amorphous oxide of In and Ga in the atomic ratio 2:1, O atom (bonded to 3 In; 2.89 Å from the defect) at interstitial H (charge -1; as H on metal; nearest metals In at 1.9 Å, In at 1.9 Å, In at 2.8 Å, In at 3.0 Å and In at 3.3 Å) by LAK on r2SCAN geometries (remark: such values missed their lab check; a learned potential made the glass; usually not the lowest form at this charge; includes a lasting rearrangement of the glass) -> NQCC C_Q for ¹⁷O 4.74 MHz
amorphous multicomponent oxide with In, Ga and Zn cations in a mole ratio of 10:1:1, O atom (bonded to 4 In; 3.79 Å from the defect) at an O vacancy holding two H (charge 0; as two H on metals; the missing O was bonded to 3 In; nearest metals In at 1.7 Å, In at 2.3 Å, In at 2.3 Å, In at 3.1 Å and In at 3.6 Å) by HSE06 on r2SCAN geometries (remark: such values missed their lab check; a learned potential made the glass) -> NQCC C_Q for ¹⁷O 2.08 MHz
amorphous In-Ga-Zn oxide (In:Ga:Zn = 3:1:2), O atom (bonded to 3 In and 1 Ga; 2.48 Å from the defect) at interstitial H (charge -1; as H on metal; nearest metals Ga at 1.8 Å, In at 1.8 Å, Zn at 2.9 Å, In at 3.0 Å and In at 3.3 Å) by HSE06 on r2SCAN geometries (remark: such values missed their lab check; a learned potential made the glass; usually not the lowest form at this charge) -> NQCC C_Q for ¹⁷O -2.37 MHz
amorphous InGaZnO4 of low density (5.53 g/cm³), O atom (bonded to 1 In and 3 Zn; 3.38 Å from the defect) at an O vacancy holding one H (charge +1; as H on metal; the missing O was bonded to 2 In and 1 Zn; nearest metals In at 2.1 Å, In at 2.1 Å, Zn at 2.7 Å, Zn at 3.6 Å and Zn at 3.6 Å) by LAK on r2SCAN geometries (remark: such values missed their lab check; a learned potential made the glass; the sign means little, as η is near 1) -> NQCC C_Q for ¹⁷O 2.55 MHz
amorphous multicomponent oxide with In, Ga and Zn cations in a mole ratio of 1:3:6, O atom (bonded to 1 In, 1 Ga and 2 Zn; 3.76 Å from the defect) at interstitial H (charge -1; as a hydroxyl; nearest metals Ga at 2.3 Å, Zn at 2.4 Å, Zn at 2.7 Å, Zn at 2.8 Å and In at 3.0 Å) by DFT-r2SCAN (remark: such values missed their lab check; a learned potential made the glass; metals trap two of the electrons, and in HSE06 such forms are almost never as stable as charge +1; the sign means little, as η is near 1) -> NQCC C_Q for ¹⁷O -1.40 MHz, asymmetry η_Q of the quadrupole coupling tensor 0.99
amorphous multicomponent oxide with In, Ga and Zn cations in a mole ratio of 2:1:1, O atom (bonded to 2 In, 1 Ga and 1 Zn; 2.50 Å from the defect) at interstitial H (charge -1; as H on metal; nearest metals Ga at 1.9 Å, In at 2.0 Å, Zn at 2.5 Å, In at 3.0 Å and In at 3.1 Å) by DFT-r2SCAN (remark: such values missed their lab check; a learned potential made the glass; usually not the lowest form at this charge) -> NQCC C_Q for ¹⁷O 1.72 MHz, asymmetry η_Q of the quadrupole coupling tensor 0.82
amorphous In-Ga-Zn oxide (In:Ga:Zn = 3:1:1), O atom (bonded to 2 In and 2 Zn at 1.88 to 2.26 Å), defect-free, quenched sample 3 by r2SCAN with semicore states (remark: such values missed their lab check; a learned potential made the glass) -> NQCC C_Q for ¹⁷O 2.34 MHz
amorphous oxide of In and Zn in the atomic ratio 1:2, O atom (bonded to 1 In and 3 Zn at 1.95 to 2.22 Å), undefected host, quenched structure no. 1 by LAK on r2SCAN geometries (remark: such values missed their lab check; a learned potential made the glass) -> NQCC C_Q for ¹⁷O 2.03 MHz
amorphous oxide of In and Ga in the atomic ratio 1:2, O atom (bonded to 2 In and 2 Ga; 3.72 Å from the defect) at interstitial H (charge -1; as H on metal; nearest metals In at 1.9 Å, In at 1.9 Å, Ga at 2.7 Å, Ga at 2.8 Å and Ga at 3.3 Å) by LAK on r2SCAN geometries (remark: such values missed their lab check; a learned potential made the glass; usually not the lowest form at this charge; the sign means little, as η is near 1) -> NQCC C_Q for ¹⁷O -2.87 MHz
amorphous In-Ga-Zn oxide (In:Ga:Zn = 4:2:3), O atom (bonded to 2 In and 1 Ga at 1.86 to 2.10 Å), defect-free, quenched sample 3 by HSE06 on r2SCAN geometries (remark: such values missed their lab check; a learned potential made the glass) -> NQCC C_Q for ¹⁷O 6.60 MHz
amorphous In-Ga-Zn oxide (In:Ga:Zn = 1:3:2), O atom (bonded to 1 In, 1 Ga and 1 Zn; 3.62 Å from the defect) at interstitial H (charge +1; as a hydroxyl; nearest metals Zn at 2.5 Å, In at 2.5 Å, Ga at 2.5 Å, Zn at 2.6 Å and In at 2.7 Å) by LAK on r2SCAN geometries (remark: such values missed their lab check; a learned potential made the glass) -> NQCC C_Q for ¹⁷O -2.11 MHz
Ga2O3 in the amorphous phase, O atom (bonded to 3 Ga; to 4 Ga without the defect; 2.19 Å from the defect) at an O vacancy (charge +2; the missing O was bonded to 3 Ga; nearest metals Ga at 2.1 Å, Ga at 2.4 Å, Ga at 3.0 Å, Ga at 3.2 Å and Ga at 3.5 Å) by LAK on r2SCAN geometries (remark: such values missed their lab check; a learned potential made the glass; the structure isn't a minimum in HSE06; includes a lasting rearrangement of the glass) -> NQCC C_Q for ¹⁷O 6.61 MHz
In2O3 in the amorphous phase, O atom (bonded to 4 In; 3.09 Å from the defect) at interstitial H (charge -1; as a hydroxyl; nearest metals In at 2.6 Å, In at 2.7 Å, In at 2.8 Å, In at 2.9 Å and In at 2.9 Å) by LAK on r2SCAN geometries (remark: such values missed their lab check; a learned potential made the glass; it may ionize in a larger cell; metals trap two of the electrons, and in HSE06 such forms are almost never as stable as charge +1; includes a lasting rearrangement of the glass) -> NQCC C_Q for ¹⁷O 3.13 MHz
amorphous multicomponent oxide with In, Ga and Zn cations in a mole ratio of 1:1:4, O atom (neighbours Ga at 1.82 Å (which has 4 O), Zn at 1.98 Å (4 O), Zn at 1.99 Å (4 O); 2.93 Å from the defect) at an O vacancy holding one H (charge -1; as H on metal; the missing O was bonded to 1 In, 1 Ga and 2 Zn; nearest metals Zn at 1.6 Å, In at 1.6 Å, Zn at 2.1 Å, Zn at 2.4 Å and Ga at 2.9 Å) by DFT-r2SCAN (remark: such values missed their lab check; a learned potential made the glass; it may ionize in a larger cell; metals trap two of the electrons, and in HSE06 such forms are almost never as stable as charge +1; the sign means little, as η is near 1) -> NQCC C_Q for ¹⁷O -3.50 MHz, asymmetry η_Q of the quadrupole coupling tensor 0.96
amorphous In-Ga oxide (In:Ga = 3:1), O atom (bonded to 3 In and 1 Ga at 1.85 to 2.57 Å), defect-free, quenched sample 4 by LAK on r2SCAN geometries (remark: such values missed their lab check; a learned potential made the glass) -> NQCC C_Q for ¹⁷O 2.23 MHz
amorphous multicomponent oxide with In, Ga and Zn cations in a mole ratio of 4:1:1, O atom (bonded to 4 In; 2.48 Å from the defect) at an O vacancy (charge +2; the missing O was bonded to 3 In and 1 Ga; nearest metals Ga at 1.6 Å, In at 2.1 Å, In at 2.5 Å, In at 2.8 Å and In at 3.3 Å) by DFT-r2SCAN (remark: such values missed their lab check; a learned potential made the glass) -> NQCC C_Q for ¹⁷O 2.49 MHz, asymmetry η_Q of the quadrupole coupling tensor 0.66
amorphous oxide of Ga and Zn in the atomic ratio 1:2, O atom (bonded to 1 Ga and 2 Zn; 3.63 Å from the defect) at an O vacancy holding two H (charge 0; as two H on metals; the missing O was bonded to 1 Ga and 3 Zn; nearest metals Zn at 1.6 Å, Ga at 1.9 Å, Zn at 1.9 Å, Zn at 3.0 Å and Zn at 3.2 Å) by LAK on r2SCAN geometries (remark: such values missed their lab check; a learned potential made the glass) -> NQCC C_Q for ¹⁷O 3.53 MHz
amorphous In-Zn oxide (In:Zn = 1:1), O atom (of a hydroxyl; neighbours Zn at 1.97 Å (which has 4 O), Zn at 2.06 Å (4 O), Zn at 2.46 Å (5 O); H at 1.024 Å; 1.02 Å from the defect) at interstitial H (charge +1; as a hydroxyl; nearest metals Zn at 2.2 Å, Zn at 2.3 Å, In at 2.4 Å, Zn at 2.8 Å and In at 2.9 Å) by HSE06 on r2SCAN geometries (remark: such values missed their lab check; a learned potential made the glass) -> NQCC C_Q for ¹⁷O 3.15 MHz, asymmetry η_Q of the quadrupole coupling tensor 0.60
amorphous multicomponent oxide with In, Ga and Zn cations in a mole ratio of 2:2:1, O atom (bonded to 2 In and 1 Ga; 2.62 Å from the defect) at interstitial H (charge +1; as a hydroxyl; nearest metals Ga at 2.3 Å, Zn at 2.5 Å, Zn at 2.9 Å, In at 3.0 Å and In at 3.1 Å) by DFT-r2SCAN (remark: such values missed their lab check; a learned potential made the glass) -> NQCC C_Q for ¹⁷O -3.59 MHz, asymmetry η_Q of the quadrupole coupling tensor 0.66
amorphous oxide of In and Zn in the atomic ratio 1:3, O atom (bonded to 2 In and 1 Zn; to 2 In and 2 Zn without the defect; 1.49 Å from the defect) at interstitial H (charge -1; as a hydroxyl; nearest metals Zn at 2.2 Å, Zn at 2.3 Å, Zn at 2.4 Å, Zn at 2.6 Å and In at 2.8 Å) by DFT-r2SCAN (remark: such values missed their lab check; a learned potential made the glass; it may ionize in a larger cell; metals trap two of the electrons, and in HSE06 such forms are almost never as stable as charge +1) -> NQCC C_Q for ¹⁷O 4.38 MHz, asymmetry η_Q of the quadrupole coupling tensor 0.34
amorphous oxide of Ga and Zn in the atomic ratio 1:5, O atom (bonded to 1 Ga and 3 Zn; 2.80 Å from the defect) at an O vacancy (charge +2; the missing O was bonded to 1 Ga and 3 Zn; nearest metals Zn at 2.1 Å, Zn at 2.2 Å, Zn at 2.3 Å, Ga at 2.4 Å and Zn at 3.5 Å) by HSE06 on r2SCAN geometries (remark: such values missed their lab check; a learned potential made the glass; includes a lasting rearrangement of the glass; the sign means little, as η is near 1) -> NQCC C_Q for ¹⁷O 3.63 MHz